wurtzite CoO(0001) with 5.7 bridging OH per nm² (a model of cobalt's native oxide) versus amorphous SiO2 with 4.1 OH per nm², initial uptake of tricarbonyl(trimethylenemethane)ruthenium after the inhibitor acetic acid (100 Pa; a full layer wherever it stays), partial pressure of the precursor: 10 Pa / transition-state theory on r2SCAN+rVV10 (no better than guessing on published processes) (remark: this method missed its lab check on sticking probabilities; first steps on ideal surfaces, not a film's selectivity; one patch of a glass that a learned potential made; the reference surface relaxed to a lower form; the slab has a lower form; this approach missed its lab check on selectivity; uptake on SiO2 may be too high; uptake on oxidised Co may be too high) / log10 of the uptake rate on oxidised Co over that on SiO2 at 150 °C: -5.6 / log10 of the uptake rate on oxidised Co over that on SiO2 at 250 °C: -4.3